[HSE06 ΔSCF on r2SCAN+rVV10 geometries] clean (10-10) surface of AlN, Cl atom (in Cl2HSi; bonded to Si, and to Al of the surface) of reacted SiHCl3 (split into Cl2HSi (on Al and N) and Cl (on Al)), θ = 1.08 nm⁻² (remark: not checked against measurements; other products may be lower): chemical shift ΔEb of the chlorine 2p3/2 binding energy relative to chlorine bonded to silicon in SiHCl3 vapour = -1.39 eV
[r2SCAN+rVV10 with HSE06 band edges] ordered GeSe0.25S0.75 in P-1, No. 2, Re-on-Ge substitution, ordered alloy, site 2i, nearest neighbors S ×2 and Se ×1, mean distance 2.48 Å, μ set to pure-element values (remark: not checked against measurements): defect formation enthalpy with the Fermi energy at midgap = 1.58 eV, defect charge state q (EF at midgap) = -1 e
[r2SCAN+rVV10] silicon-rich amorphous SiN:H network in which H makes up 13% of the atoms (Si52N56H16 cell), reaction Si-Si + NH3 → Si-NH2 + H-Si of one molecule with one Si-Si bond, reaction at one typical bond 2.34 Å long, with 3 N and 1 Si around the attacked silicon and 2 N and 2 Si around the outgoing one, whose remaining bonds lie 98°, 118° and 121° from the reacting bond (remark: barely checked against measurements; the glass is a bond-switching model; other bonds change too; probably about 0.2 eV too low, to judge by coupled cluster on molecules; includes the molecule's move from another atom, where it may react more easily; leaves out any barrier to the bond's final parting): reaction barrier measured from the molecule's most stable state beside the bond = 1.35 eV
[harmonic transition-state theory on r2SCAN+rVV10//rev-vdW-DF2] reaction Si3H8* → SiH3SiH2* + SiH3* on Ni-terminated δ-Ni2Si(100) (axes b < a < c) precovered with 5.7 Cl per nm², slab cell with a surface area of 1.05 nm² (remark: the same calculation in rev-vdW-DF2 missed its lab check on clean surfaces' barriers; only an estimate, as no saddle converged): log₁₀ of the reaction probability per gas-surface collision at 300 °C, without blocking by the layer = 0.0
[B3LYP-D4/C-PCM] intermediate 3 for Ge-O bond breaking by aqueous F⁻ in the GeO model cluster Ge(OH)-OGeOH, 3 further explicit waters, etchant at 1 mol/L, associative path; at this point: adduct: Ge–O_LG distance (LG: leaving group) = 2.086 Å
[r²SCAN] ZrSiO4 in I41/amd, Na on Si's site: unpaired electron count at charge +3 = 0.0, unpaired electron count at charge +2 = 1, unpaired electron count at charge +1 = 0.0, unpaired electron count at charge 0 = 1, unpaired electron count at charge -1 = 0.0, unpaired electron count at charge -2 = 1
[rev-vdW-DF2//r2SCAN+rVV10] amorphous Si3N4 with 4.3 F and 4.3 NH per nm², etch step (*N)3SiF + CF4(g) → (*N)2SiF2 + *N(CF3) (CF4 breaking the Si-N back bond), at the Si that starts bonded to F at 1.58, N at 1.73, N at 1.77 and N at 1.80 Å, whose 1.73 Å bond breaks, 1.16 nm² cell (remark: not checked against measurements; its edge-sharing tetrahedra may be unusually reactive; one patch of a glass that a learned potential made; one site of one small amorphous model; the surface is metastable, as it has a lower form): reaction energy ΔEr (product relative to isolated reactants) = 0.66 eV
[r²SCAN] amorphous oxide with a metal composition of In:Ga:Zn = 5:1:6, O atom (bonded to 1 In and 3 Zn; 3.81 Å from the defect) at interstitial H (charge +1; as a hydroxyl; nearest metals Zn at 2.4 Å, Zn at 2.4 Å, In at 2.6 Å, Ga at 2.7 Å and In at 2.9 Å) (remark: not checked against measurements; a learned potential made the glass; without the cell's charged background, about 0.2 eV higher per unit of positive charge; with the core hole its sign may differ): initial-state O 1s core-level shift (CLS) from the mean O binding energy in the defect-free film = 0.24 eV, initial-state ΔBE(O 1s) vs. the same atom without the defect = 0.11 eV
[r2SCAN ΔSCF on r2SCAN+rVV10 geometries] Mo(110) (clean surface), surface Mo atom (bonded to 10 Mo, and to S of the adsorbate; level with the adsorbate-free surface's top heavy atom; one of 4 alike) beside adsorbed atomic S, θ = 0.89 nm⁻²: Mo 3d5/2 core-level binding energy relative to EF (calibrated against one experimental peak) = 227.82 eV, Mo 3d5/2 chemical shift referenced to the substrate's own Mo 3d5/2 line = -0.08 eV, initial-state component of the Mo 3d5/2 binding energy shift with respect to the substrate line = 0.03 eV, final-state contribution to the Mo 3d5/2 core-level shift relative to the substrate peak = -0.11 eV
[PBEsol] zinc at the Σ7 (321)[-111] symmetric tilt grain boundary in fcc rhodium, 1 solute atom per 0.81 nm² (remark: only its sign in r2SCAN was checked against measurements): effect of solute on work of separation, per solute atom, Rice-Wang (positive = cohesion-enhancing, negative = embrittling), ground-state solute site on either fracture surface = -0.91 eV
[r²SCAN] h-boron nitride in P63/mmc, No. 194, H–N complex (H_i–N_B), experimental lattice constants, q = +1: Bader atomic charge at a single N site (distance to defect centre: 3.0 Å) = -2.22 e
[r²SCAN] amorphous GaZnO_x (Ga/Zn = 5/1), O atom (bonded to 3 Ga; 3.28 Å from the defect) at an O vacancy (charge +2; the missing O was bonded to 3 Ga; nearest metals Ga at 2.0 Å, Ga at 2.2 Å, Ga at 2.2 Å, Ga at 3.1 Å and Ga at 3.6 Å) (remark: not checked against measurements; a learned potential made the glass; without the cell's charged background, about 0.2 eV higher per unit of positive charge; with the core hole its sign may differ): initial-state O 1s core-level shift (CLS) from the mean O binding energy in the defect-free film = -0.51 eV, initial-state ΔBE(O 1s) vs. the same atom without the defect = -0.14 eV
[HSE06//r2SCAN+rVV10] initially clean monoclinic WO3(001) with 1.8 HF per nm² adsorbed, removal of one surface atom as WO2F2(g), 1.08 nm² slab cell (remark: not checked against measurements; an upper bound): E_removal (easiest site found, any ligands from the surface) = 3.31 eV
[rev-vdW-DF2 on r2SCAN+rVV10 geometries] amorphous GeS2, reaction Ge-S + HBr → Ge-Br + H-S of one molecule with one Ge-S bond, at one 2.21 Å bond picked as typical, with the attacked Ge bonded to 4 S, and the leaving S to 2 Ge at an angle of 98° to the bond (remark: the same calculation in r2SCAN+rVV10 missed its lab check on reaction energies; a learned potential made the glass; other bonds change too): overall reaction energy from the free gas molecule and guest-free glass to the product (negative if downhill) = -0.09 eV
[RPBE] interstitial B at the Σ9 (221)[1-10] symmetric tilt grain boundary in fluorite CoSi2, 1 solute atom per 1.27 nm² (remark: not checked against measurements; it's nearly two separate defects in one place): segregation energy from its most stable form, which pushes one Co off its site into an interstice, in bulk CoSi2 (negative if bound) (most stable site) = -0.07 eV
[r2SCAN on r2SCAN+rVV10 geometries] clean (0001)-oriented α-Al2O3 surface, surface O atom (bonded to H and 3 Al; 0.1 Å below the adsorbate-free surface's top heavy atom) beside the adsorbed product of the step H2 → H* + H* (H2 dissociates at a bond to H), θ = 0.73 nm⁻² (remark: the product may have lower forms): Q_Bader of O (ground state) = -1.54 e, Bader charge of O with the core hole (hole charge included) = -0.94 e
[r²SCAN] amorphous oxide with a metal composition of In:Ga:Zn = 2:3:1, O atom (bonded to 2 In and 1 Zn; 2.43 Å from the defect) at an O vacancy holding two H (charge +2; as one H on metal and a hydroxyl; the missing O was bonded to 2 In and 1 Ga; nearest metals Ga at 1.8 Å, In at 2.1 Å, In at 2.5 Å, Ga at 2.9 Å and Zn at 3.1 Å) (remark: such values missed their lab check; a learned potential made the glass): ¹⁷O QCC (C_Q) = 5.50 MHz, quadrupole asymmetry parameter η = 0.36
[RPBE] a single Zn adatom at a close-packed step of Ni(100) (remark: the same calculation in r2SCAN+rVV10 missed its lab check on metal adatoms): E_ads at the step foot (vs. free atom, negative = bound) = -1.644 eV
[PBEsol at r2SCAN's lattice] hexagonal lanthanum oxide in P-3m1, No. 164, Al–Al complex (Al_La–Al_La), charge 0, Ci but nearly C2h symmetry, local vibrational mode: the highest of 7 (remark: its lab check passed, but had no case like this): harmonic vibrational frequency = 700 1/cm
[PBEsol on HSE06 geometries] monoclinic zirconia in P21/c, No. 14, vacancy–Ca complex (V_O–Ca_Zr), charge -1, spin 1/2, on the O site with 3 Zr at a mean 2.09 Å, about C1 symmetry, nucleus: O with 4 Zr at 2.10 to 2.27 Å, 4.97 Å from the atom with the most spin: isotropic ¹⁷O hyperfine constant A_iso = -6.36 MHz, A_dip(¹⁷O) (A∥ = A_iso + 2A_dip) = -1.35 MHz, CQ(¹⁷O) = -0.74 MHz, site spin magnetisation (Voronoi-cell integration) = 0.011 electrons
[ωB97M-V/SMD//B3LYP-D4] the first transition state in the aqueous cleavage of the Si-N bond of Si(NHSiH3)(NH2)2-NHSiH3 (a cluster model of silicon nitride) by HF2⁻ with NH4⁺, 3 further explicit waters, etchant at 1 mol/L, its parts already together, associative path; at this point: Si-F forms: Wiberg index of the scissile Si–N bond to the leaving group = 0.81, IAO charge on the central Si atom = 1.75 e, leaving N atom charge (IAO) = -1.18 e, Wiberg bond order (WBO) of the forming silicon–fluorine bond = 0.14
[HSE06-D3(BJ)//r2SCAN+rVV10 with a CCSD(T) cluster correction] α-cristobalite SiO2(101) with 4.9 single silanols per nm², reaction Si-O-H* + SiMe3(NMe2) → Si-O-SiMe3* + HNMe2 (next cycle's ligand exchange; following O-H* + SiCl4 → O-SiCl3* + HCl and then O-SiCl3* + H2O → O-SiCl2(OH)* + HCl and then O-SiCl2(OH)* + H2O → O-SiCl(OH)2* + HCl and then O-SiCl(OH)2* + H2O → O-Si(OH)3* + HCl; the grafted Si is bonded to one O of the surface), 1.63 nm² cell (remark: not checked against measurements): reactant adsorption energy (negative if bound) = -1.00 eV, reaction energy from separated reactants to separated products = -1.03 eV, reaction energy ΔEr before product desorption, referenced to the separated reactants = -1.35 eV, desorption energy of the gaseous byproduct = 0.32 eV
[HSE06-D3//r2SCAN+rVV10] RuO4 on the 2×1 reconstructed Si(100) surface terminated by one F per dimer atom, molecular adsorption, coverage 0.85 nm⁻² (remark: not checked against measurements; at best metastable, as a reacted form is lower in r2SCAN+rVV10): electronic adsorption energy ΔE_ads, exothermic negative = -0.53 eV
[HSE06] ordered Hf0.5Zr0.5O2 in Pc, No. 7, Co-on-Hf substitution, polar orthorhombic phase, Hf and Zr in alternate (001) planes, charge -2, spin 3/2, about C1 symmetry, nucleus: Zr with 7 O at 1.98 to 2.29 Å, 3.6 Å from the atom with the most spin (remark: hardly checked against measurements for such a metal; the isotropic part lacks core polarization): axial hyperfine parameter b of ⁹¹Zr (defined by A∥ = a + 2b) = 0.18 MHz
[PBE0-D3(BJ) on r2SCAN+rVV10 geometries] amorphous Y2O3, reaction Y-O + HCl → Y-Cl + H-O of one molecule with one Y-O bond, at one 2.16 Å bond picked as typical, with the attacked Y bonded to 5 O, and the leaving O to 4 Y at angles of 103°, 116° and 137° to the bond (remark: a learned potential made the glass; the molecule falls apart with no barrier; the attacked bond doesn't fully break): computed Γ-point band gap of the product supercell = 6.05 eV
[LAK on r2SCAN geometries] amorphous Ga-Zn oxide (Ga:Zn = 1:2), Ga atom (neighbours O at 1.83, 1.84 and 1.87 Å; H at 1.62 Å; nearest metal Zn at 2.78 Å; 1.62 Å from the defect) at an O vacancy with one H 2.1 Å away (charge +1; as H on metal; the missing O was bonded to 3 Ga; the metals nearest to the vacant site are Ga at 1.9 Å, Ga at 2.2 Å, Ga at 2.4 Å, Zn at 2.6 Å and Zn at 2.7 Å) (remark: such values missed their lab check; a learned potential made the glass; the sign means little, as η is near 1): quadrupole interaction constant C_Q of the ⁷¹Ga nucleus = 9.7 MHz, quadrupole asymmetry parameter η = 0.87
[r2SCAN+rVV10] polar orthorhombic (Pca21) ZrO2 with Sr on 6.25% of the cation sites and compensating vacancies on 3.12% of the O sites, (001) film at +2% biaxial strain, one quasi-random Zr30Sr2O62 cell, lowest unconstrained path found for polarization reversal in 32 formula units: average volume per cation in the transition-state structure = 35.31 Å³, computed bandgap (at the transition state) = 4.03 eV
[r2SCAN+rVV10] antipolar orthorhombic Pbca HfO2 with a gadolinium cation fraction of 6.25% and a compensating oxygen-vacancy concentration of 1.56% of O sites, epitaxial constraint: polar phase (111), biaxial strain +1%, orientation of lowest energy for this phase, 1 SQS, Hf30Gd2O63: V per cation = 33.86 Å³, mean of the two in-plane normal stresses (positive in tension) = 4.1 GPa
[DD-r2SCAN] polar orthorhombic hafnium oxide in Pca21, No. 29, N–N complex (N_O–N_O), lowest formation energy configuration for each q (remark: the supercell may bias an open shell's anisotropy; not checked against measurements): lowest of the three principal elastic dipole components, charge +3, Fermi level pinned to the VBM (positive = lattice dilation) = 10.7 eV, middle eigenvalue of the elastic dipole tensor, charge state +3, EF at the valence band maximum (positive for lattice expansion) = 14.0 eV, largest elastic dipole eigenvalue at charge +3, Fermi energy at the valence-band maximum (positive if the lattice expands) = 23.7 eV
[r²SCAN] amorphous In-Zn oxide (In:Zn = 1:1), O atom (bonded to 3 In and 1 Zn; 2.90 Å from the defect) at an O vacancy (charge +2; the missing O was bonded to 2 In and 2 Zn; nearest metals Zn at 2.1 Å, In at 2.3 Å, Zn at 2.5 Å, In at 3.0 Å and In at 3.6 Å) (remark: such values missed their lab check; a learned potential made the glass; includes a lasting rearrangement of the glass): ¹⁷O QCC (C_Q) = 2.07 MHz, quadrupole asymmetry parameter η = 0.89
[transition-state theory on ωB97M-V//r2SCAN+rVV10] α-AlF3 (11-20), ligand transfer F* + AlCl(CH3)2 → Cl* + AlF(CH3)2, which hands Cl to a top Al atom (originally bonded to 5 F), 1.39 nm² slab cell (remark: r2SCAN+rVV10 missed its lab check on barriers; a higher saddle may lie on the way; a lower path may exist; the products lie above the transition state): log10 k (k in s⁻¹) at 150 °C, starting from the adsorbed state = 10.6, log10 k (k in s⁻¹) at 250 °C, starting from the adsorbed state = 10.9, log10 k (k in s⁻¹) at 350 °C, starting from the adsorbed state = 11.1
[r²SCAN] amorphous oxide with a metal composition of In:Ga:Zn = 2:1:2, Zn atom (bonded to 4 O; 2.88 Å from the defect) at interstitial H (charge +1; as a hydroxyl; nearest metals Zn at 2.5 Å, In at 2.6 Å, In at 2.7 Å, Zn at 2.9 Å and In at 3.1 Å) (remark: such values missed their lab check; a learned potential made the glass; the sign means little, as η is near 1): C_Q(⁶⁷Zn) = 15.3 MHz, quadrupole asymmetry parameter η = 0.94